First-principles data

Crystal  Symmetry  System  Theory  Remark  Result  lab value
RuNiAl$_{4}$  R$\bar{3}$m  Co substitutional on Ru, substitution level 1/4  PBEsol  -  density of states within about 0.4 eV of the Fermi level 0.493 states/eV per atom  -
KCu4S3  P4/mmm  neutral Cu vacancy, 32-atom cell  WC  -  density of states within about 0.4 eV of the Fermi level 0.534 states/eV per atom  -
D023 hafnium trialuminide  -  -  RPBE  -  density of states within about 0.4 eV of the Fermi level 0.275 states/eV per atom  -
NbW$_{3}$S$_{2}$Se$_{6}$  P3m1  neutral Se vacancy (site 5 of 6), 36-atom simulation cell  r2SCAN+D3(BJ)  -  density of states within about 0.4 eV of the Fermi level 0.241 states/eV per atom  -
hafnium diselenide  -  ultrathin sheet  PBE  -  density of states within about 0.4 eV of the Fermi level 0.127 states/eV per atom  -
TaMoS$_{4}$  P$\bar{6}$m2  neutral Mo vacancy, 24-atom simulation cell  r2SCAN  doubtful  density of states within about 0.4 eV of the Fermi level 0.653 states/eV per atom  -
In$_{2}$GaAsP$_{2}$  P4mm  -  PBE+D4  -  density of states within about 0.4 eV of the Fermi level 0.377 states/eV per atom  -
ordered Hf$_{0.25}$Zr$_{0.5}$Ti$_{0.25}$Si  Pm  -  PBE  -  density of states within about 0.4 eV of the Fermi level 0.348 states/eV per atom  -
MoPAs  Cm  neutral Mo self-interstitial, 36-atom simulation cell  r2SCAN  -  density of states within about 0.4 eV of the Fermi level 0.347 states/eV per atom  -
Cr3Si-type trimolybdenum silicide  -  -  LDA  -  density of states within about 0.4 eV of the Fermi level 0.474 states/eV per atom  -
Ti4C3N  R-3m  neutral N vacancy, 32-atom cell  r2SCAN  -  density of states within about 0.4 eV of the Fermi level 0.219 states/eV per atom  -
TiNbCN  P-6m2  Mn substituting for Ti (next to 5 N), 11.1% Mn  r2SCAN  -  density of states within about 0.4 eV of the Fermi level 0.432 states/eV per atom; spin polarisation near the Fermi level -8.74 %; net spin moment of the cell 3.623 μB; largest spin moment on one atom 3.555 μB  -
HfZr2CrN4  R3m  -  LDA  -  density of states within about 0.4 eV of the Fermi level 0.305 states/eV per atom; spin polarisation near the Fermi level -18.98 %; largest spin moment on one atom 1.986 μB  -
WReO6  P4/mmm  Nb substituting for Re, 1 in 4  PBEsol  -  density of states within about 0.4 eV of the Fermi level 0.121 states/eV per atom  -
L10 NiCu  -  Pt substitutional on Ni, 12.5% Pt-doped  LDA  doubtful: the average over energy may be far from the value at the Fermi level itself, and can even change the other way  density of states within about 0.4 eV of the Fermi level 1.049 states/eV per atom  -
cobalt disilicide  R$\bar{3}$m  neutral antisite Si on the Co sublattice, -2.25% biaxial strain in the (111) plane, 24-atom supercell  PBEsol  -  density of states within about 0.4 eV of the Fermi level 0.252 states/eV per atom  -
WTaO$_{4}$  P$\bar{4}$2$_{1}$m  neutral O vacancy (next to 2 Ta and 1 W), 24-atom simulation cell  r2SCAN  -  density of states within about 0.4 eV of the Fermi level 0.361 states/eV per atom  -
TaMoS$_{2}$Se$_{2}$  P3m1  biaxially strained by -1.5% in the (0001) plane  PBE+D3(BJ)  -  density of states within about 0.4 eV of the Fermi level 0.359 states/eV per atom  -
ordered W$_{0.5}$Mo$_{0.5}$Te$_{2}$  P2$_{1}$/m  P substitutional on Te (site 4 of 4), 3.12% P-doped  PBE+D3(BJ)  -  density of states within about 0.4 eV of the Fermi level 0.327 states/eV per atom  -
PtPdNi$_{2}$  Pmmm  neutral antisite Pd on the Pt sublattice, 32-atom simulation cell  PBE  -  density of states within about 0.4 eV of the Fermi level 1.480 states/eV per atom; spin polarisation near the Fermi level -52.72 %; net spin moment of the cell 17.42 μB; largest spin moment on one atom 0.808 μB  -
PtNi$_{3}$Ge$_{2}$Si$_{2}$  Amm2  -  r2SCAN  -  density of states within about 0.4 eV of the Fermi level 0.268 states/eV per atom  -
Pd2CdHg3Al2  Pm  -  PBE  -  density of states within about 0.4 eV of the Fermi level 0.336 states/eV per atom  -
Zr$_{4}$Ti$_{4}$N$_{5}$  P$\bar{4}$m2  -  LDA (VWN)  -  density of states within about 0.4 eV of the Fermi level 0.601 states/eV per atom  -
ThGeSe  I4/mmm  In substitutional on Ge, substitution level 1/10  PBEsol  doubtful  density of states within about 0.4 eV of the Fermi level 0.300 states/eV per atom  -
Co$_{3}$Cu$_{2}$AgSn$_{2}$  Pmm2  -  rSCAN  -  density of states within about 0.4 eV of the Fermi level 0.524 states/eV per atom; spin polarisation near the Fermi level -40.39 %; largest spin moment on one atom 1.819 μB  -
C15 HfZn$_{2}$  -  neutral O interstitial, 24-atom simulation cell  PBEsol  -  density of states within about 0.4 eV of the Fermi level 0.700 states/eV per atom  -
MoCo$_{2}$  Fd$\bar{3}$m  Cu substitutional on Co, substitution level 1/16  PBEsol  -  density of states within about 0.4 eV of the Fermi level 1.559 states/eV per atom; spin polarisation near the Fermi level -9.00 %; largest spin moment on one atom 0.349 μB  -
CuAl$_{3}$  P4/mmm  Sn substitutional on Al (next to 12 Al), substitution level 1/24  r2SCAN+SOC  -  density of states within about 0.4 eV of the Fermi level 0.316 states/eV per atom  -
L12 FeNi$_{3}$  Pm$\bar{3}$m  -  PBEsol  -  density of states within about 0.4 eV of the Fermi level 0.827 states/eV per atom; spin polarisation near the Fermi level -60.94 %; largest spin moment on one atom 2.861 μB  ordered moment 3 μB (for Fe, ordered alloy, approximate value, neutron scattering)
InAl$_{3}$C$_{3}$  P$\bar{6}$m2  -  LDA  -  density of states within about 0.4 eV of the Fermi level 0.256 states/eV per atom  -
IrCuAl4  I422  Cd substituting for Al, 1 in 16  LAK  -  density of states within about 0.4 eV of the Fermi level 0.365 states/eV per atom  -
TiCoSi  P$\bar{6}$2m  Ge substitutional on Si (next to 6 Co and 3 Ti), 11.1% Ge-doped  LAK  -  density of states within about 0.4 eV of the Fermi level 0.626 states/eV per atom  -